Computed values

Compound	Space group	System	measured	Method	Remark	Result
In3Ga4AsSb6	Cm	-	-	PBEsol	-	unit cell dimension a 7.632 Å; b-axis length 4.407 Å; c 25.35 Å
WAl12	Im-3	Ti substituting for Al, 8.33% Ti	-	r2SCAN	-	unit cell dimension a 7.559 Å; mean dopant-site bond length (CN = 11) 2.816 Å; volume change per atom 0.773 %
HfCrS2Te2	P2/m	sheet, 2-layer	-	LDA	-	D(E) averaged from about 0.2 eV below to about 0.2 eV above E_F 0.415 states/eV per atom; spin polarisation near the Fermi level 52.04 %; largest atomic spin magnetic moment 2.374 μB
Sc4RhGa3	-	(110) film, thickness ~9 Å, Sn replacing the outermost Ga atoms	-	HSE12s	-	D(E) averaged from about 0.2 eV below to about 0.2 eV above E_F 0.642 states/eV per atom
KGeF3	-	(100) film, about 14 Å thick (on the ordered crystal's own axes), with Rb for the outermost K	-	PBEsol	-	mean distance to the closest neighbouring atom 2.025 Å; distance between the outermost atomic planes 11.75 Å; nearest-neighbour distance from a substitution site to the rest of the slab 2.764 Å
Zn2In2S5	R3m	substitutional Se on the S site (next to 1 Zn), 1-in-20 replacement	-	PET-OMat-S+D3(BJ) (machine-learned potential)	-	substitutional energy 0.4 eV
TaCu5	P4/mmm	(101) surface plane, 10.5-Å-thick slab	-	OFR2	-	WF 4.5 eV
Sn2Pt3S2Se8	P3m1	substitutional Br on the S site (next to 3 Pt), 1-in-6 replacement	-	rVV10	-	substitutional energy 0.3 eV
Ta5Mo	P-3m1	(10-10) surface plane, 4.0-Å-thick slab	-	r2SCAN	-	WF 4.1 eV
ZrIn3	I4/mmm	neutral Zr vacancy, 36 atoms/cell	-	r2SCAN	-	D(E) averaged from about 0.4 eV below to about 0.4 eV above E_F 0.380 states/eV per atom
Ti3InAl2	P4/mmm	-	-	optB88-vdW	-	D(E) averaged from about 0.4 eV below to about 0.4 eV above E_F 0.860 states/eV per atom
PdAu2Al6	Immm	-	-	PBEsol	-	lowest optical-branch frequency at the BZ center (negative for an imaginary mode) 73.01 cm⁻¹
HfVGaN	P-3m1	neutral Hf-on-Ga antisite defect, pure-element reservoirs, 32-atom supercell	-	r2SCAN	-	formation energy 1.2 eV
MgSc2Pd4Sn	R-3m	-	-	HSE06	doubtful: it includes the strain energy of another functional's geometry	formation energy per atom -1.0 eV atom⁻¹
BeZnGe2As4	I-4	(100) surface plane, 8.3-Å-thick slab	-	SOGGA	-	ionization energy 4.9 eV
Ti4MoC4	I4/m	(001) surface plane, 8.6-Å-thick slab	-	HSEsol+SOC	-	calculated bandgap energy 0.0 eV
GeNb2SiSb2	P-4m2	neutral Nb-on-Sb antisite defect, 24 atoms/cell	-	AM05	-	D(E) averaged from about 0.4 eV below to about 0.4 eV above E_F 0.343 states/eV per atom
Au6ZnCu	P4/mmm	-	-	r2SCAN	-	D(E) averaged from about 0.4 eV below to about 0.4 eV above E_F 0.301 states/eV per atom; enthalpy of mixing ΔH_mix from the Pm-3m end members Au3Cu and Au3Zn -2.851 meV/atom
Mg2WRh3	P4/mmm	substitutional Sn on the Mg site, 1-in-8 replacement	-	HSE06	-	D(E) averaged from about 0.4 eV below to about 0.4 eV above E_F 0.397 states/eV per atom
BaMoF6	R-3	(11-20) surface plane, 15.9-Å-thick slab	-	HSE06	doubtful: the result may owe much to the strain of another method's geometry	calculated bandgap energy 0.5 eV
WMoS4	-	sheet	-	rSCAN	-	electron affinity χ 4.2 eV
Pd3CuGa2	P4/mmm	-	-	r2SCAN	-	formation energy per atom -0.5 eV atom⁻¹
Sr3IrN3	P63/m	(0001) surface, 10.5 Å film	-	r2SCAN	-	specific surface energy 0.7 J/m2
Sc2Sb	-	(101) film, approximately 7 Å thick	-	WC	-	D(E) averaged from about 0.2 eV below to about 0.2 eV above E_F 1.301 states/eV per atom
Heusler TiPd2Al	-	(110) surface plane, 15.3-Å-thick slab	-	HSE06	-	D(E) averaged from about 0.2 eV below to about 0.2 eV above E_F 0.477 states/eV per atom
Cd2AlBiO6	R3	-	-	HSE06	doubtful	calculated largest gap near E_F 2.167 eV
Mg3Au2Ag2	R-3m	-	-	MACE-MPA-0 (machine-learned potential)	-	lowest optical-branch frequency at the BZ center (negative for an imaginary mode) 49.05 cm⁻¹
La2PtGe3	Pmm2	substitutional Ca on the La site (next to 8 Ge and 4 Pt), 1-in-8 replacement	-	PBEsol	-	D(E) averaged from about 0.4 eV below to about 0.4 eV above E_F 0.461 states/eV per atom
Cu3Au-type MnPd3	-	neutral Pd-on-Mn antisite defect, in the manganese-rich limit, using a cell of 32 atoms	-	HSE06	doubtful: it includes the strain energy of another functional's geometry	formation energy 2.2 eV
TiNiAl6	C2/m	(010) surface plane, 7.8-Å-thick slab	-	PBEsol	-	calculated bandgap energy 0.0 eV
Ti5In4	-	(110) film, approximately 7 Å thick	-	r2SCAN	-	WF 4.4 eV
zinc telluride	-	substitutional Re on the Zn site, 1-in-16 replacement	undoped ZnTe (zinc blende, F-43m): band gap = 2.25 eV	OFR2	-	calculated largest gap near E_F 0.643 eV; calculated energy gap between occupied and unoccupied states 0.000 eV